Calculated properties

Cr5Ir [P4/mmm] (-3% (001) biaxial strain) was studied in DFT (PBEsol), where its magnetic moment per atom equals 0.00 Bohr magnetons per atom.
Within DFT (LDA), TeAs2 [P-3m1] (under an applied pressure of 1 GPa) is found to have an atomic volume of 23.9 Å^3/atom.
Within OFR2, Pd2AgCu3 [I4/mmm] (I4/mmm atomic arrangement with 67% mixed pairs) (remark: doubtful: it includes the strain energy of another functional's geometry) is found to have a ΔE relative to the P4/mmm configuration of -6.949 meV/atom.
Within r²SCAN+rVV10, PtNiF2 [R-3m] (+2.4% (0001) biaxial strain) is found to have a calculated Eg of 0.00 eV.
Within DFT (r2SCAN), Ba2RuBiO6 [Fm-3m] (remark: not the ground state) is found to have a magnetic moment per atom of 0.30 Bohr magnetons per atom.
Within DFT (LDA), Mg2Pt4B [Cmmm] (under an applied pressure of 9 GPa) is found to have a density of states within about 0.2 eV of the Fermi energy of 0.292 states/eV per atom.
bismuth trifluoride (BiF3) [P6_3/mmc] was studied in HSE03, where its electron effective mass equals 1.83 m_0.
Within DFT (PBEsol), Lu2AsTe [P-6m2] is found to have an enthalpy of formation of -1.31 eV per atom.
Within DFT (r2SCAN), Pd7Hg [Fm-3m] is found to have a vL (polycrystal) of 4.263 km/s, a transverse wave speed cT in a polycrystalline solid of 1.852 km/s and a Debye temperature from elastic wave velocities of 249.2 K.
HfTaNb2W4 [C2/m] was studied in DFT (r2SCAN), where its atomic volume equals 17.1 Å^3/atom.
Within hybrid DFT (HSE06), IrSbTe [Pmn21] (on the lattice of IrAsTe) is found to have a calculated lowest direct bandgap of 1.530 eV.
Within vdW-DF-cx, Nb8CuNi3Pt12 [R-3m] (remark: doubtful: it includes the strain energy of another functional's geometry) is found to have an enthalpy of formation of -0.31 eV per atom.
YAgPb [P63/mmc] was studied in r²SCAN+rVV10, where its enthalpy of formation equals -0.47 eV per atom.
KScRu2O6 [P4/mmm] (under an applied pressure of 12 GPa) was studied in DFT (r2SCAN), where its unit-cell edge length a equals 3.855 angstrom, its c lattice constant equals 7.341 angstrom, its mass density equals 5.817 g/cc, its average nearest-neighbor distance equals 2.032 angstrom, its shortest bond length from K to its first coordination sphere equals 2.726 angstrom and its distance from K to its farthest first-shell neighbor equals 2.912 angstrom.
Within vdW-DF2, CsRb2ReO4 [P-42_1m] is found to have a harmonic average of the effective mass of holes over crystal directions of 4.216 m_0.
Within DFT (r2SCAN), Sr2Pt6Si [C2/m] (+1.5% axial strain in the [100] direction) is found to have an atomic volume of 18.7 Å^3/atom.
Within PBEsol+DMFT, chromium diboride (CrB2) [R-3m] is found to have a largest persistent d-electron local moment in the paramagnet of 0.162 μB, a largest instantaneous d-shell magnetic moment of 1.861 μB and a m*/m_band of 1.214.
W3TiSe8 [P-6m2] was studied in r²SCAN-L, where its density of states within about 0.4 eV of the Fermi energy equals 0.170 states/eV per atom.
La3RuSn [Pm-3m] was studied in DFT (r2SCAN), where its atomic volume equals 32.1 Å^3/atom.
Within hybrid DFT (HSE06), RbMgCuTe2 [I-4m2] (+1% axial strain in the [110] direction) (remark: doubtful) is found to have a harmonic average of the effective mass of holes over crystal directions of 0.579 m_0.
Within hybrid DFT (HSE06), Sn2C [Fm-3m] is found to have a density of states within about 0.2 eV of the Fermi energy of 0.195 states/eV per atom and a mean carrier speed at the Fermi energy of 9.548 10⁵ m/s.
antimony pentaselenide (Sb2Se5) [C2/m] was studied in rev-vdW-DF2, where its mass density equals 5.388 g/cc, its average nearest-neighbor distance equals 2.654 angstrom, its unit-cell edge length a equals 13.26 angstrom, its lattice constant b equals 3.866 angstrom, its c lattice constant equals 8.711 angstrom and its β (conventional cell) equals 118.2 deg.
In2B2Sb3As [P3m1] was studied in PET-OMat-S (machine-learned potential) (remark: doubtful: it includes the strain energy of another functional's geometry), where its enthalpy of formation equals 0.34 eV per atom.
Within r²SCAN+D3(BJ), C6H14O5 [C2] (remark: doubtful) is found to have an electron effective mass of 3.08 m_0.
Within DFT (PBEsol), W2Ru2Cu3Ni [Pmmm] is found to have a density of states within about 0.4 eV of the Fermi energy of 0.761 states/eV per atom and a ΔE relative to the Fmmm configuration of -2.519 meV/atom.
FeRhPd2 [P4/mmm] (magnetic ordering: UUD) was studied in DFT (PBEsol), where its average nearest-neighbor distance equals 2.668 angstrom.
C2N2O6S2 [C2/c] (under an applied pressure of 6 GPa) was studied in HSE06+D3(BJ), where its calculated lowest direct bandgap equals 5.286 eV.
RbNa2Bi [Pmmn] was studied in DFT (PBEsol), where its enthalpy of formation equals -0.37 eV per atom.
Within MS-B86bl, CB4Cl6O [R3m] (under an applied pressure of 1 GPa) (remark: doubtful) is found to have a harmonic average of the effective mass of holes over crystal directions of 9.146 m_0.
Within DFT (PBEsol), Pb6SSe4Te [P3m1] is found to have a calculated lowest direct bandgap of 0.271 eV.
C6Br8O4 [P-1] (under an applied pressure of 3 GPa) was studied in r²SCAN+D4, where its electron effective mass equals 4.02 m_0.
Hf2MnFe3 [R-3m] was studied in PET-OMat-S (machine-learned potential), where its enthalpy of formation equals -0.31 eV per atom.